DFT results

[PBE] Hf₃Ru₃BiAs₂ (P3, No. 143), neutral vacancy on the Hf sublattice, supercell size: 27 atoms, reference: pure elements (remark: doubtful: it includes the strain energy of another functional's geometry): energy of formation = 0.36 eV
[r²SCAN] Nb2VN3 (Pmn21), neutral Nb vacancy (site 1 of 2), 24-atom cell (remark: doubtful: the moment doesn't fit the electron count, so bands are partly filled on this k-mesh): net spin magnetic moment per cell = 1.125 Bohr magnetons, largest local spin magnetic moment μ_spin = 0.679 Bohr magnetons
[SCAN] α-Ta₂C(101̄0) surface (P3̄m1, No. 164), 13.4 Å slab (remark: doubtful: it includes the strain energy of another functional's geometry): γ_surf = 3.83 J m-2
[HSEsol] hexagonal WO₃(112̄0) surface (P6/mmm, No. 191), 12.3 Å slab: valence band maximum below the vacuum level = 7.62 eV
[PET-OMat-S (machine-learned potential)] CuAgCd (Cmcm, No. 63): ΔHf = 0.05 eV atom⁻¹
[PET-OMat-S (machine-learned potential)] CoPtNi (I4mm): B0 = 192 GPa
[optB88-vdW] CoPt, thin (112̄0)-oriented layer, ~8 Å thick ({110} of the parent cubic lattice), outermost Co replaced by Ni: net magnetization = 0.93 μ_B/atom
[PBEsol] D019 MoCo3 (P63/mmc), (0001) surface, 8.2 Å film: net magnetization = 0.38 μ_B/atom